DFT results

Calculations on Si_W⁰ in Mo₂WSi₆ in C222 (36-atom cell, μ_i = μ_i(pure element)) with DFT-PBE (remark: doubtful: it includes the strain energy of another functional's geometry) yield an E_form of 4.40 eV. With DFT-PBE, we obtain for P_Sb⁰ in ordered InSb₀.₂₅P₀.₇₅ in P-43m (32-atom cell, μ_i = μ_i(pure element)) (remark: doubtful: it includes the strain energy of another functional's geometry) an E_form of -0.89 eV. With PBE+D3, we obtain for V_C⁰ (next to 4 C) in SiC₃ in R3m (Si-rich limit, 28-atom supercell under -0.75% (0001) biaxial strain ({111} of the parent cubic lattice)) (remark: doubtful: it includes the strain energy of another functional's geometry) an E_form of 4.86 eV. With WC, we obtain for a neutral N vacancy in willemite-II Si3N4 in I-43d (28-atom cell, N-rich) (remark: doubtful: it includes the strain energy of another functional's geometry) an E_form of 5.26 eV. Calculations on V_Pb⁰ in PbSn₂SeTe₂ in P3m1 (24-atom cell, μ_i = μ_i(pure element)) with DFT-PBEsol yield an E_form of 1.19 eV. Calculations on a neutral Ti vacancy in BaPbTi2O6 in Imm2 (30-atom cell, from the pure elements) with DFT-PBE yield an E_form of 12.30 eV. Calculations on V_Mo⁰ (site 1 of 4) in ordered MoS₁.₇₅Se₀.₂₅ in P3m1 (48-atom cell, μ_i = μ_i(pure element)) with PBE+D3(BJ) yield an E_form of 6.91 eV. Calculations on Cᵢ⁰ in MoAl₇ in Pm-3 (32-atom cell, μ_i = μ_i(pure element)) with DFT-PBEsol yield an E_form of 1.33 eV. Calculations on V_S⁰ (site 1 of 3) in Al₂S₃ in Cc (S-rich limit, 30-atom supercell) with DFT-PBEsol (remark: doubtful: it includes the strain energy of another functional's geometry) yield an E_form of 2.89 eV. With DFT-PBE, we obtain for a neutral Ta-on-W antisite in TaWC2 in P-6m2 (32-atom cell, from the pure elements) (remark: doubtful: it includes the strain energy of another functional's geometry) an E_form of -1.13 eV. With DFT-r2SCAN, we obtain for V_C⁰ (next to 6 Ta) in AlTaHfC in P-3m1 (32-atom cell, μ_i = μ_i(pure element)) an E_form of 3.10 eV. Calculations on a neutral C interstitial in TiMo6 in P-1 (28-atom cell, Ti-rich) with DFT-r2SCAN yield an E_form of 0.70 eV. With PET-OMat-S (machine-learned potential), we obtain for V_Hf⁰ (next to 2 C and 4 N) in Hf₅CN₄ in I4/m (30-atom cell, μ_i = μ_i(pure element)) an E_form of 3.24 eV. With SevenNet-0 (machine-learned potential), we obtain for a neutral O vacancy in BaO2 in Immm (under -1.6% of biaxial strain in the (100) plane, 24-atom cell, O-rich) (remark: doubtful) an E_form of 0.67 eV. With DFT-PBE, we obtain for Liᵢ⁰ in rhombohedral AgSbTe₂ (28-atom cell, μ_i = μ_i(pure element)) an E_form of -0.64 eV. With DFT-PBEsol, we obtain for Brᵢ⁰ in wurtzite LiBr (Li-rich limit, 36-atom supercell) an E_form of 4.45 eV. Calculations on a neutral Co-on-Ni antisite in Ta2CoNiSi2 in R3m (24-atom cell, from the pure elements) with PET-OMat-S (machine-learned potential) yield an E_form of -0.86 eV. Calculations on Scᵢ⁰ in ScInO₃ in P6₃/mmc (30-atom cell, μ_i = μ_i(pure element)) with DFT-PBE yield an E_form of 1.04 eV. Calculations on V_Ti⁰ in H-phase Ti₂CS (32-atom cell, μ_i = μ_i(pure element)) with SCAN (remark: doubtful: it includes the strain energy of another functional's geometry) yield an E_form of 4.62 eV. With DFT-PBEsol, we obtain for V_S⁰ in a sheet of Mo₂WS₆ (36-atom cell, μ_i = μ_i(pure element)) an E_form of 2.97 eV. Calculations on a neutral H interstitial in GaInN2 in P3m1 (36-atom cell, from the pure elements) with SevenNet-l3i5 (machine-learned potential) yield an E_form of 0.32 eV. With DFT (LDA), we obtain for V_Y⁰ in ordered YSc₀.₅In₀.₅N₂ in I4/mmm (32-atom cell, μ_i = μ_i(pure element)) (remark: doubtful: it includes the strain energy of another functional's geometry) an E_form of 9.75 eV. Calculations on Oᵢ⁰ in ordered Sc₀.₅Ga₀.₅N in R-3m (28-atom cell, μ_i = μ_i(pure element)) with WC (remark: doubtful: it includes the strain energy of another functional's geometry) yield an E_form of 0.49 eV. Calculations on Nᵢ⁰ in ordered Ta₀.₅Nb₀.₅N in Pmma (32-atom cell, μ_i = μ_i(pure element)) with DFT-r2SCAN (remark: doubtful: it includes the strain energy of another functional's geometry) yield an E_form of 4.10 eV. With PET-OMat-S (machine-learned potential), we obtain for V_N⁰ (site 5 of 8) in ordered Ge₁.₅Si₁.₅N₄ in Pm (28-atom cell, μ_i = μ_i(pure element)) an E_form of 2.81 eV. With DFT-r2SCAN, we obtain for Sc_La⁰ in ScLaSb in I4/mmm (30-atom cell, μ_i = μ_i(pure element)) (remark: doubtful: it includes the strain energy of another functional's geometry) an E_form of 0.67 eV. Calculations on V_Au⁰ in B20 BeAu (Be-rich limit, 32-atom supercell) with DFT-PBEsol yield an E_form of 1.26 eV. Calculations on V_Mo⁰ in MoB₂ in P6₃/mmc (B-rich limit, 48-atom supercell) with DFT (LDA) (remark: doubtful: it includes the strain energy of another functional's geometry) yield an E_form of 2.34 eV. With SevenNet-l3i5 (machine-learned potential), we obtain for Te_Pd⁰ in merenskyite (PdTe₂) (Pd-rich limit, 27-atom supercell) an E_form of 1.99 eV. Calculations on a neutral N vacancy (site 4 of 6) in Ga2AlN3 in P3m1 (48-atom cell, from the pure elements) with DFT-PBEsol yield an E_form of 5.69 eV. With rev-vdW-DF2, we obtain for W_Te⁰ (next to 3 Mo) in ordered W₀.₅Mo₀.₅SeTe in P3m1 (24-atom cell, μ_i = μ_i(pure element)) an E_form of 4.81 eV. Calculations on V_Mg⁰ in ordered Mg₀.₅Cd₀.₅SnO₃ in R3 (40-atom cell, μ_i = μ_i(pure element)) with SevenNet-l3i5 (machine-learned potential) yield an E_form of 7.75 eV.